Within GW (G0W0 from PBE), SnPtS2Se2 (No. 6) is found to have a computed E_gap of 0.82 eV. Within PBEsol, LuNbO4 (No. 115) is found to have a D_calc of 8.467 g cm⁻³, a nearest-neighbor distance averaged over all atoms of 2.059 Å and a lattice parameter a of 3.526 Å. Within r2SCAN+rVV10, an atomically thin sheet of In5GaTe6 is found to have an ionization potential of 5.64 eV. In2SeS (No. 160) (+1.5% biaxial strain in the (0001) plane, other dimensions held) was studied in PET-OMAD-S+D3(BJ) (machine-learned potential), where its min. optical phonon freq. at Γ (imag. as negative) equals 39.72 cm-1. NaInO2 (No. 166) (+1.6% biaxial strain in the (0001) plane) was studied in PBEsol (remark: doubtful), where its hole conductivity effective mass (directional harmonic mean) equals 1.720 m_e. In2AlAs2Sb (No. 44) was studied in r2SCAN, where its min. optical phonon freq. at Γ (imag. as negative) equals 48.78 cm-1. V6PtPd (No. 123) was studied in PBE, where its density of electronic states g(E) within roughly 0.2 eV on either side of the Fermi level equals 1.285 states/eV per atom. Within PBE, Gd2EuO3 (No. 44) (+3% uniaxial strain along [100]) is found to have a longest Gd bond length in the first coordination shell of 2.334 Å and a mean strain normal to the load axis of -0.901 %.